DFT results

ensemble Monte Carlo (on r2SCAN's valleys corrected by HSE06, with an input set by hand) gives zircon ScVO₄ (bands: hse06, direction: fastest, kelvin: 600, field: 100, length: 50, height: 0.3) (remark: with an input chosen by hand) a drift velocity of electrons at 600 K in an electric field of 100 kV/cm of 0.09 10⁷ cm/s, an average energy per electron at 600 K in an electric field of 100 kV/cm of 0.131 eV, a mean electron velocity over the first 50 nm of travel (E = 100 kV/cm, T = 600 K) of 0.09 10⁷ cm/s and an electron drift mobility in the field direction from Monte Carlo simulation at 600 K of 9 cm²/Vs.